Compound	Space group	System	measured	Theory	Result
BaMg2Pb2	P4/nmm, tetragonal	+0.75% biaxial strain in the (001) plane	unstrained BaMg2Pb2 (CaBe2Ge2 type, P4/nmm): a = 5, c = 12.11 Å (X-ray diffraction), density 6.5 g/cm³ (measured density)	DFT-PBEsol	unit-cell edge length a 4.972 Å; unit-cell parameter c 12.15 Å; calculated density 6.641 g/cc; average nearest-neighbor distance ⟨d_NN⟩ 3.072 Å; shortest Ba–neighbor distance in the first coordination shell 3.781 Å; longest Ba–neighbour distance in the first coordination sphere 3.937 Å
Dy5Eu5Ge6	Amm2	-	-	PBE+U	unit-cell edge length a 6.801 Å; lattice parameter b 15.05 Å; unit-cell parameter c 8.805 Å
NbTiSi4	F222	at 2.5 GPa	-	DFT-PBE	unit-cell edge length a 4.799 Å; lattice parameter b 8.291 Å; unit-cell parameter c 8.588 Å; calculated density 4.920 g/cc; average nearest-neighbor distance ⟨d_NN⟩ 2.539 Å; average Nb-site bond length (10 nearest neighbors) 2.693 Å
MoCo2Si6	P-3m1, trigonal	at 5 GPa	-	DFT-PBE	unit-cell edge length a 3.637 Å; unit-cell parameter c 10.66 Å; calculated density 5.198 g/cc; average nearest-neighbor distance ⟨d_NN⟩ 2.297 Å; average Mo-site bond length (8 nearest neighbors) 2.622 Å
Pt2Pd2GeSi3	Pm	at 20 GPa	-	DFT-r2SCAN	unit-cell edge length a 5.449 Å; lattice parameter b 3.460 Å; unit-cell parameter c 5.915 Å; calculated density 11.32 g/cc; average nearest-neighbor distance ⟨d_NN⟩ 2.398 Å; shortest Pt–neighbor distance in the first coordination shell 2.390 Å
TeMoO6	P4/mmm, tetragonal	at 2.5 GPa	-	DFT-r2SCAN	unit-cell edge length a 3.758 Å; unit-cell parameter c 7.510 Å; calculated density 5.003 g/cc; average nearest-neighbor distance ⟨d_NN⟩ 1.877 Å
Si2GeN4	P1, triclinic	+1% uniaxial strain along [010]	-	DFT-PBEsol	unit-cell edge length a 5.725 Å; lattice parameter b 7.977 Å; unit-cell parameter c 7.933 Å; calculated density 3.920 g/cc; average nearest-neighbor distance ⟨d_NN⟩ 1.749 Å; shortest N–neighbor distance in the first coordination shell 1.707 Å
LaErPAs	R3m	+1% uniaxial strain along [0001]	-	DFT-PBE	unit-cell edge length a 4.187 Å; unit-cell parameter c 20.72 Å; calculated density 6.526 g/cc; average nearest-neighbor distance ⟨d_NN⟩ 2.928 Å; shortest P–neighbor distance in the first coordination shell 2.893 Å; longest P–neighbour distance in the first coordination sphere 2.991 Å
ordered PtS0.2SeTe0.8	P3m1, trigonal	-1% biaxial strain in the (0001) plane	-	PBE+D3(BJ)	unit-cell edge length a 3.838 Å; unit-cell parameter c 24.70 Å; calculated density 10.08 g/cc; average nearest-neighbor distance ⟨d_NN⟩ 2.571 Å; shortest Pt–neighbor distance in the first coordination shell 2.501 Å; longest Pt–neighbour distance in the first coordination sphere 2.636 Å
AgIn5Te8	C2, monoclinic	at 3 GPa	-	DFT-PBEsol	unit-cell edge length a 8.535 Å; lattice parameter b 12.02 Å; unit-cell parameter c 8.553 Å; calculated density 6.444 g/cc; average nearest-neighbor distance ⟨d_NN⟩ 2.740 Å; shortest In–neighbor distance in the first coordination shell 2.734 Å
Ta2VN3	P-6	-	-	DFT-PBEsol	unit-cell edge length a 5.087 Å; unit-cell parameter c 2.824 Å; calculated density 11.94 g/cc; average nearest-neighbor distance ⟨d_NN⟩ 2.046 Å
ordered In0.5Al0.5P	P-4m2, tetragonal	+1.6% biaxial strain in the (001) plane	-	DFT-PBE	unit-cell edge length a 4.108 Å; unit-cell parameter c 5.630 Å; calculated density 3.561 g/cc; average nearest-neighbor distance ⟨d_NN⟩ 2.456 Å; shortest P–neighbor distance in the first coordination shell 2.419 Å; longest P–neighbour distance in the first coordination sphere 2.565 Å